We ran r2SCAN+rVV10 on a free-standing (-111) film of 6 cation layers cut from monoclinic (P21/c) ZrO2 (bare, doped with 1 Ba for Zr and 1 O vacancy per 44 Å² cell, dopants in the outermost cation layer) (remark: this method missed its lab check) and found that its segregation energy from the film's middle (negative if favorable) is -2.892 eV per Ba.